Formula, System, Theory, Remark, Result
[Si(C2H4NO2)2(OH)4]²⁻ dissolved in water, "octahedral, singlet, ligand bound by 2 amine N; ligand, in any protonation state: glycinate", B3LYP-D4/C-PCM with no outer waters, -, shortest bond length from Si to the ligand's amine N 2.011 Å; longest bond length from Si to the ligand's amine N 2.066 Å; min. bond length (Si-OH) 1.740 angstrom; d_max(Si–OH) 1.759 angstrom
substitutional chlorine impurity (Cl_O) in amorphous InGaZnO4, "O site, original bond lengths Zn–O 1.97 Å, Ga–O 2.01 Å, In–O 2.11 and 2.54 Å", HSE06, a learned potential made the glass; not checked against measurements; one site in one model, "ΔE_rxn of O vacancy filling (½Cl2 reference, charge 0 → +1, E_F = E_C, negative when favored) -1.80 eV; ΔE_rxn of O vacancy filling (½Cl2 reference, charge +2 → +1, E_F = E_C, negative when favored) -2.25 eV"